First-principles data

crystal  space group  functional  remark  result
distorted-rutile NbO₂  I4₁/a, No. 88  G0W0 with the Bethe-Salpeter equation (from r2SCAN)  -  lowest G₀W₀-BSE excitation energy at Q = 0 1.13 eV; computed exciton binding energy included in the optical gap 0.26 eV
GaInS₃  Pnnm, No. 58  G0W0 with the Wannier-Mott model (from r2SCAN)  with the binding by the Wannier-Mott model  lowest G₀W₀-BSE excitation energy at Q = 0 3.06 eV